Computed values

a free-standing (111) film of 5 cation layers cut from polar orthorhombic (Pca21) HfO2, polar axis c, with 2 × (O replaced by 2 F) on each face per 45 Å² cell / PBEsol on r2SCAN+rVV10 geometries (remark: not checked against measurements; it may have no barrier to the lower form; only metastable) / E_vac(P+ face) − E_vac(P− face): -1.50 eV